Computed values

## alpha-quartz SiO2 [P3221], vanadium (V, which isn't a vacancy) on Si's site, charge 0, spin 1/2, about C2 symmetry, nucleus: V with 4 O at 1.76 to 1.77 Å, part of the defect and with the most spin
DD-PBE0 on HSE06 geometries results
remark: not checked against measurements
quadrupole coupling eQVzz/h of ⁵¹V: 7.85 MHz

## diamond cubic silicon, vanadium interstitial, charge +2, spin 3/2, about Td symmetry, nucleus: V with 10 Si at 2.47 to 2.76 Å, part of the defect and with the most spin
HSE06 hybrid DFT results
remark: not checked against measurements
quadrupole coupling eQVzz/h of ⁵¹V: 0.00 MHz